Computed values

Within r2SCAN, ThMn₅ (No. 38) (remark: the magnetic order is undecided) is found to have a net magnetic moment μ of 0.54 μ_B/atom. Within r2SCAN, Li2CePt2As2 (R-3m) is found to have a largest atomic magnetic moment of 0.91 Bohr magnetons, a saturation magnetic polarisation Js of 0.08 T, an abs((N_↑ − N_↓)/(N_↑ + N_↓)) at EF of 64 % and an E(lowest non-FM order) − E(FM) of 13 meV per magnetic atom. Within HSE06, zavaritskite (BiOF) (No. 129) is found to have a net magnetic moment μ of 0.00 μ_B/atom. Within r2SCAN+U, Ni₄Mn₅O₁₄ (No. 2) is found to have a formation enthalpy of -1.65 eV atom⁻¹. Within PBE, TmIr₃B₂ (No. 191) is found to have a volume of 13.4 Å³ per atom. Nb₅VSn₂ (No. 115) (nonmagnetic calculation) was studied in PBE, where its G-modulus equals 22 GPa and its modulus of elasticity equals 64 GPa. Within r2SCAN+D4, Si(NH3)H2I2 (Pmn21) is found to have a formation enthalpy of -0.33 eV atom⁻¹. Ca₂CdP₂ (No. 36) was studied in HSE06, where its net magnetic moment μ equals 0.00 μ_B/atom.